First-principles data

Formula; Space group; System; Theory; Theoretical direct band gap [eV]
MgSnBr6; R-3; +3% (0001) biaxial strain; GW (G₀W₀@HSE06); 3.153